Q: What does HSE06 give for rhombohedral SnLa₂BaO₆ (R3, No. 146) (+3% uniaxial strain along [0001])?
A: The theoretical band gap Eg is 4.72 eV.

Task: estimate the PBEsol result for orthorhombic Ga₃B₂Sb₅ (Imm2, No. 44) (remark: without LO-TO splitting).
Answer: highest-frequency Γ mode without LO–TO splitting 540 cm⁻¹

Q: What does r²SCAN give for monoclinic LaRb₃Br₆ (C2/m, No. 12)?
A: The cell volume per atom is 43.1 Å3/atom.

Q: What does RS-DDH give for orthorhombic ordered TlI₀.₅Cl₀.₅ (Amm2, No. 38) (+0.5% biaxial strain in the (001) plane)?
A: The theoretical band gap Eg is 2.60 eV.

Task: estimate the PET-MAD-S 1.6 (machine-learned potential) result for ilmenite-type ZnSnO3 (R-3) (+3.6% uniaxial strain along [0001]).
Answer: cell volume per atom 11.6 Å3/atom

Task: estimate the PBEsol result for rhombohedral CsClF₆ (R-3, No. 148) (+1.6% biaxial strain in the (0001) plane).
Answer: static εr 9.9

Q: What does r²SCAN give for rhombohedral TaLaCa₂O₆ (R-3, No. 148)?
A: The cell volume per atom is 14.5 Å3/atom.

Q: What does r2SCAN+SOC give for rhombohedral Hg₇STe₆ (R-3m, No. 166) (remark: doubtful: it includes the strain energy of another functional's geometry)?
A: The formation energy is -0.07 eV per atom.